First-principles data

Q: What does DFT-r2SCAN give for O interstitial (O_i) near the interface, m-HfO2(001) on a-SiO2 (5.2 Å into the amorphous SiO2 from interface 2, bonded to 1 O + 2 Si at charge +1, bonded to 2 Si at charge -2) (remark: one site in one model; one charge is only metastable; the same calculation in HSE06 missed its lab check)?
A: The CTL (+1/0) relative to the m-HfO2 VBM is -0.96 eV.

Q: What does optB86b-vdW on r²SCAN geometries give for an Ag_Al center in PtAl2 intermetallic [Fm-3m] (remark: not checked against measurements)?
A: The defect formation energy of dissolved Ag, chemical potentials fixed by bulk Ag and bulk Al is 1.58 eV.

Q: What does r²SCAN molecular dynamics give for the recoil ejection of H2O from the surface of initially bare amorphous HfO2, then modified (added HCl: 7.5 per nm²) (kick along the outward normal to the group H2O as a whole, which has no covalent bonds to the surface and whose O lies 0.14 Å below the highest atom, 1.19 nm² cell at 0 K, one trajectory after a recoil of 0.671 eV) (remark: may be off, as the trajectory didn't conserve energy well; a learned potential made the glass)?
A: The local moment μ(H2O) (within atomic spheres, t = 20.8 fs) is 0.00 μB, the local moment μ(H2O) (within atomic spheres, t = 43.3 fs) is 0.00 μB, the local moment μ(H2O) (within atomic spheres, t = 71.8 fs) is 0.00 μB and the local moment μ(H2O) (within atomic spheres, t = 104.8 fs) is 0.00 μB.

Q: What does HSE06 on r²SCAN geometries give for an extra Co atom in silicon-rich hydrogenated amorphous silicon nitride (SiN:H) with 13% H (charge 0, mean over cells' lowest sites) (remark: not checked against measurements; the glass is a bond-switching model; the glass settled further in some cells)?
A: The E_sol vs. isolated Co atom is -2.30 eV.

Q: What does DFT-HSE06 give for an Ir_Ga center in gallium arsenide (GaAs) (charge +1, spin 1/2, about C3v symmetry, nucleus: As with 4 Ga at 2.45 to 2.46 Å, 6.22 Å from the atom with the most spin, mean of 3 alike) (remark: sensitive to the k-mesh; the isotropic part lacks core polarization; in a test radical the isotropic part was over 25% off the all-electron value)?
A: The ⁷⁵As hyperfine principal component A1 (ordered by increasing magnitude) is 32.0 MHz, the intermediate-magnitude principal value of the ⁷⁵As hyperfine tensor is 32.8 MHz and the ⁷⁵As principal hyperfine coupling constant of largest magnitude is 49.8 MHz.

Q: What does harmonic transition-state theory on optB88-vdW//rev-vdW-DF2 give for the reaction MoO2I2* → MoO2I* + I* on Mo(321) precovered with 10.8 H per nm² (1.11 nm² cell) (remark: the same calculation in rev-vdW-DF2 missed its lab check on clean surfaces' barriers; the layer rearranges into a higher form than its reference, and a lower one may exist; it may split as it lands; may be too fast, as any rise to the separated fragments isn't counted)?
A: The log10 k_fwd (s⁻¹) at 200 °C is 11.1, the log10 k_fwd (s⁻¹) at 300 °C is 11.4 and the log10 k_fwd (s⁻¹) at 400 °C is 11.6.

Q: What does HSE06 on r²SCAN geometries give for an O atom (bonded to 2 In and 1 Zn; to 2 In and 2 Zn without the defect; 2.54 Å from the defect) at an O vacancy holding one H (charge +1; as H on metal; the missing O was bonded to 3 In and 1 Zn; nearest metals Zn at 2.0 Å, In at 2.1 Å, In at 2.2 Å, In at 2.8 Å and In at 3.5 Å) in amorphous In-Zn-O with In:Zn = 2:1 (remark: such values missed their lab check; a learned potential made the glass)?
A: The ¹⁷O C_Q is 5.11 MHz.

Q: What does PBEsol on rescaled r²SCAN geometries give for Ar diffusing interstitially in nickel silicide (Ni3Si) [Pm-3m] (at rest Ar takes a site of Si and pushes that atom out) (remark: not checked against measurements; the lowest interstitial has a host atom off its site, which may take a high barrier to reach; in the undisturbed crystal it would dissolve less, bind to vacancies more strongly and perhaps move faster; the small cell strains the interstitial, raising its energy; the small cell strains the saddle, raising its energy; reaching this path from the most stable site may cost more)?
A: The activation barrier for 3D migration neglecting zero-point vibrational energy is 0.42 eV and the ZPE-corrected 3D migration barrier (ZPE from r2SCAN) is 0.41 eV.

Task: estimate the DFT-PBEsol result for polar orthorhombic (Pca21) ZrO2 with Zn on 3.12% of the cation sites and compensating vacancies on 1.56% of the O sites ((001) film at +2% biaxial strain, one quasi-random Zr31ZnO63 cell) (remark: not checked against measurements).
Answer: εr^S (static, mean) 28.9, film k value (static, out-of-plane, fixed strain) 30.3, one third of the trace of the optical dielectric tensor 5.45, long-axis (a) static dielectric constant, strain-clamped 23.5, κ along b (static, fixed strain) 32.8 and ε33^S (static, polar axis c) 30.3

Task: estimate the r²SCAN+rVV10 result for fluorinated monoclinic ZrO2(001), with 7.5 bridging F per nm², after replacing 3.7 O per nm² by 2 F each (1.07 nm² cell).
Answer: pre-modification mean Bader charge of surface Zr that becomes bonded to 1 added F 2.72 e, mean net atomic charge (Bader) after modification, surface Zr with 1 added F neighbors 2.77 e, mean bond distance ⟨r⟩ before surface treatment for the surviving backbonds to F and O of a surface Zr atom to which the treatment attaches 1 new F 2.184 Å and average length of intact back bonds to F and O after modification, for surface Zr bonded to 1 added F 2.114 Å

Q: What does r²SCAN+rVV10 give for Al-doped, O-deficient tetragonal ZrO2 (P42/nmc) with Al on 12.5% of cation sites and compensating vacancies on 3.12% of O sites (clamped to the polar phase's (001) plane at 0% biaxial strain, in its own lowest orientation, one quasi-random Zr28Al4O62 cell) (remark: not checked against measurements; the tetragonal cell is distorted, and is tetragonal only on average)?
A: The min(apc, bpc, cpc) is 5.015 Å, the intermediate axis length of the pseudocubic unit cell is 5.056 Å and the length of the longest pseudocubic cell edge is 5.277 Å.

Task: estimate the DFT-r2SCAN result for Au at the Ru(0001)/O-terminated α-quartz SiO2(0001) coincidence interface (substituting for Ru 0.7 Å from the interface plane, one solute atom per 0.82 nm², matched at 13:4 surface cells, rotated by 13.9°, SiO2 strained by -0.9% and -0.9%) (remark: not checked against measurements; an idealized interface, with no sites tried inside the SiO2).
Answer: dopant or impurity segregation energy, bulk Ru substitutional site as zero (negative if trapped) -0.67 eV

Task: estimate the HSE06 (relaxed in HSE06) + transition-state theory with r²SCAN prefactors result for F on O's site in amorphous In-Ga-Zn oxide (In:Ga:Zn = 1:3:6) (mean over sites) (remark: a learned potential made the glass; not checked against measurements; a lower hop is often missed; one hop doesn't show how mobile it is).
Answer: log10 of the F jump frequency per second via the lowest-barrier path, q = +1, at 100 °C -5.7, log10 of the F jump frequency per second via the lowest-barrier path, q = +1, at 250 °C -0.3 and log10 of the F jump frequency per second via the lowest-barrier path, q = +1, at 400 °C 2.6

Q: What does HSE06-D3(BJ)//r²SCAN+rVV10 with a ωB97M-V cluster correction give for the reaction O-Zr(C5H5)(NMe2)2* + NH3 → O-Zr(NH2)(NMe2)2* + CpH (co-reactant's ligand exchange; following O-H* + ZrCp(NMe2)3 → O-Zr(C5H5)(NMe2)2* + HNMe2; the grafted Zr is bonded to one O of the surface) on (101) face of α-cristobalite (SiO2) bearing 4.9 single silanols (≡Si–OH) per square nanometre (1.63 nm² cell) (remark: not checked against measurements)?
A: The energy of adsorption of the unreacted species (exothermic taken as negative) is -0.66 eV, the reaction energy from separated reactants to separated products is 1.06 eV, the energy of reaction with all products still adsorbed, relative to the isolated reactants is 0.52 eV and the energy of desorption of the volatile reaction product is 0.54 eV.

Task: estimate the DFT-r2SCAN result for a Mn_N center in niobium nitride (Nb2N) [P-31m] (the lowest of the inequivalent sites, rich limits set by the pure elements or spontaneous vacancies, ignoring other compounds) (remark: not checked against measurements).
Answer: solution energy of Mn under Nb-rich conditions, relative to bulk Mn 3.56 eV and solution energy of Mn under N-rich conditions, relative to bulk Mn 6.71 eV

Task: estimate the ωB97M-V//ωB97X-D3(BJ) result for Ir(Me-amd)(CO)2(g) + O(g) → Ir(CH3NC(CH3)NCH2)(CO)2(g) + OH(g) (Me-amd: N,N'-dimethylacetamidinate) (remark: this method missed its lab check on transition metals' reaction enthalpies).
Answer: ΔH_rxn at 298 K -64.6 kJ mol⁻¹, reaction free energy ΔG at 100 °C and 1 bar -68.3 kJ mol⁻¹, reaction free energy ΔG at 200 °C and 1 bar -70.3 kJ mol⁻¹, reaction free energy ΔG at 300 °C and 1 bar -72.4 kJ mol⁻¹ and reaction free energy ΔG at 400 °C and 1 bar -74.8 kJ mol⁻¹

Task: estimate the PBE0-D3(BJ)/SMD//B3LYP-D4 result for the aqueous cleavage of the Si-O bond of Si(CH3)3-OSi(OH)3 (a cluster model of a silylated oxide or low-k film) by two HF (3 further explicit waters, etchant at 1 mol/L, its parts already together, direct path with no adduct) (remark: this method missed its lab check).
Answer: ΔGRC relative to isolated reactants (T = 25 °C) 16.9 kJ mol⁻¹

Q: What does harmonic transition-state theory on rev-vdW-DF2 give for the dissociation of adsorbed NiCl2 into adsorbed NiCl and Cl on C2H5-precovered Al/Ni-terminated NiAl(110) (5.3 C2H5/nm²) (0.94 nm² cell) (remark: this method missed its lab check on clean surfaces' barriers; the layer has a lower arrangement that the search missed; the saddle has no imaginary mode on a rigid slab; counts from the reactant's rearranged layer; the top may be too high, as its layer is in a higher form than the reactant's)?
A: The log10 of the reactive sticking probability at 300 °C, assuming no blocking by the layer is 0.0.

Task: estimate the r²SCAN+rVV10//rev-vdW-DF2 result for the reaction Cu(hfac)(cod)* → Cu(cyclo[CCH2CH2CHCHCH2CH2CH])(hfac)* + H* on Al-terminated θ-CuAl2(001) (cod: 1,5-cyclooctadiene, hfac: hexafluoroacetylacetonate) (remark: this method puts whole depositions too far uphill; a bond is so stretched that an adsorbate may be little more than its pieces; the surface itself rearranges).
Answer: ΔE_rxn (species adsorbed separately) -0.41 eV

Task: estimate the DFT-r2SCAN result for an O atom (bonded to 4 In; 2.53 Å from the defect) at an O vacancy with one H 3.3 Å away (charge -1; as H on metal; the missing O was bonded to 3 In; the metals nearest to the vacant site are In at 1.4 Å, In at 1.9 Å, In at 2.3 Å, In at 3.1 Å and In at 3.8 Å) in amorphous In2O3 (remark: such values missed their lab check; a learned potential made the glass; metals trap two of the electrons, and in HSE06 such forms are almost never as stable as charge +1).
Answer: ¹⁷O C_Q -0.76 MHz and asymmetry parameter of the nuclear quadrupole interaction 0.85

Task: estimate the r²SCAN with HSE06 band edges result for interstitial Pd in zinc-blende ZnSe [F-43m] (with the pure elements as reservoirs) (remark: a lower state may be missing; not checked against measurements).
Answer: formation energy (EF = Eg/2) 1.58 eV and stable charge state q at midgap EF 0.00 e

Q: What does r²SCAN+rVV10 on rescaled r²SCAN geometries give for the bound O–vacancy pair, with the vacancy on the C site, in zirconium carbide (ZrC) [Fm-3m] (remark: not checked against measurements)?
A: The log10 of the vacancy concentration per host atom required to trap 50% of the O at 100 °C is -61.8, the log10 of the vacancy concentration per host atom required to trap 50% of the O at 400 °C is -33.7 and the log10 of the vacancy concentration per host atom required to trap 50% of the O at 800 °C is -20.7.

Task: estimate the PBEsol ΔSCF on r²SCAN geometries result for the Ga_Si-B_C complex in 4H-SiC [P6_3mc] (4H polytype, charge 0, on the C site with 4 Si at 1.89 Å and the Si site with 4 C at 1.89 to 1.90 Å, atom: Ga with 3 C at 1.96 Å and 1 B at 2.30 Å, part of the defect) (remark: such values missed their lab check, which had only other elements).
Answer: Ga 2p XPS chemical shift vs. Ga on the Si site (q = -1) 0.93 eV

Q: What does G0W0@ωB97X-D3(BJ)//ωB97X-D3(BJ) give for gaseous Mo(NtBu)Cl2 (name: (tert-butylimido)dichloromolybdenum) (remark: not checked against measurements)?
A: The binding energy of the occupied level numbered 19 from the HOMO, degenerate sets counted once is 23.0 eV, the binding energy of the occupied level numbered 20 from the HOMO, degenerate sets counted once is 23.7 eV, the binding energy of the occupied level numbered 21 from the HOMO, degenerate sets counted once is 24.0 eV and the binding energy of the occupied level numbered 22 from the HOMO, degenerate sets counted once is 27.6 eV.

Q: What does DFT (LDA) give for polar orthorhombic Hf0.5Zr0.5O2 (space group Pca2₁) (clamped to the polar phase's (101) plane at +2% biaxial strain, in its own lowest orientation, one quasi-random Hf16Zr16O64 cell) (remark: not checked against measurements)?
A: The total energy difference with respect to the Pca2_1 ferroelectric film is 0.0 meV per formula unit.

Q: What does LAK with a full core hole on r²SCAN geometries give for an O atom (neighbours Ga at 1.86 Å (which has 5 O), Ga at 1.87 Å (4 O), Ga at 1.90 Å (5 O); 3.82 Å from the defect) at an O vacancy (charge 0; the missing O was bonded to 3 Ga; nearest metals Ga at 1.5 Å, Ga at 1.8 Å, Ga at 2.1 Å, Ga at 3.2 Å and Ga at 3.5 Å) in amorphous In-Ga-O with In:Ga = 1:5 (1 eV broadening, energy scale calibrated to ZnO's measured peak) (remark: such values missed their lab check; a learned potential made the glass)?
A: The O K-edge absorption onset at a cross section of 0.25 Mb is 532.93 eV, the normalized first moment of the O K-edge XAS spectrum over 528–548 eV is 538.82 eV, the O K-edge NEXAFS peak position (1st of 4) is 534.8 eV, the absorption peak position E_peak at the O K edge (peak 2 of 4) is 536.2 eV, the O K-edge absorption peak energy (3rd of 4 peaks) is 537.6 eV and the position of the 4th of 4 absorption peaks at the O K edge is 540.1 eV.

Q: What does r²SCAN+rVV10 give for a shorted capacitor of polar (Pca21) HfO2 (111) between Ru(0001) electrodes (6 cation planes thick, hcp Ru strained to fit the film, abrupt single-domain model, polarization counted from cubic fluorite, with 1/2 O removed and 1/2 F added for each outermost cation at its top interface, polarized toward the top interface, planes counted from the interface that the polarization points away from) (remark: not checked against measurements)?
A: The cation ⟨q_Bader⟩ in cation layer 1 is 2.57 e, the cation ⟨q_Bader⟩ in cation layer 2 is 2.66 e, the cation ⟨q_Bader⟩ in cation layer 3 is 2.66 e, the cation ⟨q_Bader⟩ in cation layer 4 is 2.66 e, the cation ⟨q_Bader⟩ in cation layer 5 is 2.66 e and the cation ⟨q_Bader⟩ in cation layer 6 is 2.45 e.

Task: estimate the B3LYP-D4/C-PCM with no outer waters result for [Bi(C2H3O2)2(H2O)5]⁺(aq) (distorted dodecahedral, singlet, ligand bound by 3 carboxyl O; ligand, in any protonation state: acetate).
Answer: largest harmonic vibrational wave number ν̃ 3831 cm^-1

Task: estimate the DFT-r2SCAN result for an extra Ir atom in borosilicate glass with four B to 15 Si (charge +2, mean over cells' lowest sites) (remark: this method missed its lab check; the glass is a bond-switching model).
Answer: shortest interatomic distance from Ir 2.05 Å

Task: estimate the rev-vdW-DF2 on r²SCAN+rVV10 geometries result for one NH3 molecule on free-standing monolayer 1H-MoS2 with a vacancy of one Mo and all its six S neighbours (chemisorbed) (remark: one such state, which may not be the lowest).
Answer: net spin magnetisation 2 μB, largest antiparallel local magnetic moment (magnitude, within the PAW sphere) 0.16 μB and m_max in the PAW sphere 0.54 μB

Q: What does ωB97M-V/SMD//B3LYP-D4 give for the cleavage of the Ge–Si bond by aqueous HF2⁻ in the GeH2F-SiH3 cluster model of SiGe (3 further explicit waters, etchant at 1 mol/L, a second alternative to the lowest path found, associative path) (remark: this method missed its lab check; rough, as a constrained structure stands in for a saddle; ωB97M-V's barriers for Ge and SiGe are far above those from measured etch rates)?
A: The maximum Gibbs energy rise from the reactants or any minimum to a later transition state at 25 °C is 152.4 kJ mol⁻¹.

Q: What does RPBE give for RuAl [Pm-3m] (in tension along [210], other stresses relaxed) (remark: not checked against measurements; in r2SCAN an instability sets in before the peak)?
A: The critical engineering strain εc at peak tensile stress is 18.1 %.